* TiWN (P4/nmm, #129): PET-MAD-S 1.6 (machine-learned potential) bulk modulus 217 GPa
* L12 LuPt3 (Pm-3m): PBEsol bulk modulus 211 GPa
* TiHfC$_{2}$ (P4/mmm, #123): PET-OMat-S (machine-learned potential) bulk modulus 233 GPa
* W$_{2}$RhAl$_{5}$ (P4/mmm, #123): PET-MAD-S 1.6 (machine-learned potential) bulk modulus 166 GPa